MgKCl$_{3}$ [Pm-3m] by G0W0 with the Bethe-Salpeter equation (from r²SCAN) -> G0W0-BSE energy of the first direct exciton 7.59 eV, theoretical exciton binding energy E$_{b}$ accounted for in the optical band gap 0.80 eV
BaB$_{4}$O$_{7}$ [C2] by G0W0 with the Bethe-Salpeter equation (from r²SCAN) -> G0W0-BSE energy of the first direct exciton 9.12 eV, theoretical exciton binding energy E$_{b}$ accounted for in the optical band gap 0.95 eV